HfCl4 adsorbed on a full inhibitor layer of 1,2,4-triazole (bound by triazole + OH* → C2H2N3* + H2O; 3.4 per nm²) on amorphous SiO<sub>2</sub> with 4.1 OH/nm² (1.45 nm² slab cell, gas phase at 10 Pa) was studied in transition-state theory on rev-vdW-DF2//r²SCAN+rVV10 (remark: not checked against measurements; one patch of a glass that a learned potential made; the slab has a lower form; with estimated vibrations), where its base-10 logarithm of the equilibrium fractional coverage of the intact adsorbate at 250 °C, without reactions equals -0.9.